First-principles data

[r²SCAN] SrGaPO (space group P63mc): frequency of the highest polar LO mode = 656 cm⁻¹